{"formula": "triclinic Ge2AsPSe2", "sg": "P-1", "xc": "r²SCAN", "remark": "doubtful: it includes the strain energy of another functional's geometry", "mixing energy relative to GeAsSe and GePSe in the C2/m structure [meV atom⁻¹]": 3.949}